Calculated properties

ZrO2 in the tetragonal P42/nmc phase with 12.5% scandium and 6.25% tungsten substitution on the cation sublattice, zero external stress, random alloy modelled by one Zr26Sc4W2O64 SQS by r2SCAN+rVV10 → effective coordination number of Sc 6.3, average bond distance of Sc to its bonded neighbors 2.157 Å, effective coordination number of Zr 6.6, average bond distance of Zr to its bonded neighbors 2.150 Å, effective coordination number of W 5.0, average bond distance of W to its bonded neighbors 1.875 Å
(Sc, V) co-doped monoclinic HfO2 (P21/c) with 3.12% Sc and 3.12% V on the cation sites, zero external stress, random alloy modelled by one Hf30ScVO64 SQS by r2SCAN+rVV10 → effective coordination number of Sc 6.5, average bond distance of Sc to its bonded neighbors 2.144 Å, effective coordination number of Hf 6.7, average bond distance of Hf to its bonded neighbors 2.123 Å, effective coordination number of V 4.5, average bond distance of V to its bonded neighbors 1.863 Å
Sc-doped monoclinic ZrO2 (P21/c) with Sc on 12.5% of cation sites and charge-compensating vacancies on 3.12% of O sites, εxx = εyy = -2% referred to the polar phase's (001) plane, this phase's own lowest-energy orientation, one SQS realization, Zr28Sc4O62 by r2SCAN+rVV10 → effective coordination number of Sc 6.1, average bond distance of Sc to its bonded neighbors 2.102 Å, effective coordination number of Zr 6.5, average bond distance of Zr to its bonded neighbors 2.114 Å, effective coordination number of O 3.4, average bond distance of O to its bonded neighbors 2.113 Å
polar orthorhombic (Pca21) HfO2 with Sc on 3.12% of the cation sites and P on 3.12% of the cation sites, stress-free, one quasi-random Hf30ScPO64 cell by r2SCAN+rVV10 → effective coordination number of Sc 6.5, average bond distance of Sc to its bonded neighbors 2.159 Å, effective coordination number of Hf 6.6, average bond distance of Hf to its bonded neighbors 2.124 Å, effective coordination number of P 4.0, average bond distance of P to its bonded neighbors 1.570 Å